DFT results

Q: What does PBEsol ΔSCF on r2SCAN+rVV10 geometries give for a surface Ti atom (bonded to 5 N, and to Cl of the adsorbate; level with the adsorbate-free surface's top heavy atom; one of 4 alike) beside intact adsorbed TaCl5 on bare TiN(100) (coverage 0.86 per nm²) (remark: its lab check passed, but had no case like this)?
A: The Ti 2p3/2 core-level shift with respect to the substrate line is 0.16 eV.

Q: What does RPBE ΔSCF on r2SCAN+rVV10 geometries give for a surface Ti atom (bonded to 10 Si, and to Ru of the adsorbate; 2.1 Å below the adsorbate-free surface's top heavy atom) beside reacted RuO4 (split into O3Ru (on Si and Ti) and O (on Si and Ti)) on bare C54-TiSi2(001) (coverage 0.64 per nm²) (remark: its lab check passed, but had no case like this; the thin slab distorts; the surface is metastable, as it has a lower form; other products may be lower)?
A: The Ti 2p3/2 core-level shift with respect to the substrate line is 0.32 eV.